compound; case; functional; remark; result
thermal ALD of NiSi2 on Si-terminated NiSi2(111) from Ni(CH2CHCH2)Cp, then SiH4, then H2; doses: 10 Pa for 2 s then 100 Pa for 10 s then 100 Pa for 10 s, with 5 s purges; a mean-field microkinetic model on RPBE//rev-vdW-DF2 (worse than guessing on published processes); "this model missed its lab check; growth from the precursor alone may be false; the model has no sink for the precursor's carbon, so any that stays limits growth; no growth of NiSi2, with solid C favoured; that may be false, as this functional puts deposition too far uphill; not yet steady"; "net Ni growth per cycle at 200 °C 0.0062 atoms/nm²; net Si growth per cycle at 200 °C 0.00 atoms/nm²; net Ni growth per cycle at 300 °C 0.013 atoms/nm²; net Si growth per cycle at 300 °C 0.00 atoms/nm²; net Ni growth per cycle at 400 °C 0.020 atoms/nm²; net Si growth per cycle at 400 °C 0.0058 atoms/nm²"
thermal ALD of Ni2Si on Ni-terminated δ-Ni2Si(100) (axes b < a < c) from Ni(EtCp)2, then SiCl4, then H2; doses: 10 Pa for 2 s then 100 Pa for 10 s then 100 Pa for 10 s, with 5 s purges; a mean-field microkinetic model on r²SCAN+rVV10//rev-vdW-DF2 (worse than guessing on published processes); "this model missed its lab check; growth from the precursor alone may be false; the model has no sink for the precursor's carbon, so any that stays limits growth; no growth of Ni2Si; that may be false, as this functional puts deposition too far uphill; not yet steady"; "net Ni growth per cycle at 100 °C 0.038 atoms/nm²; net Si growth per cycle at 100 °C 0.017 atoms/nm²"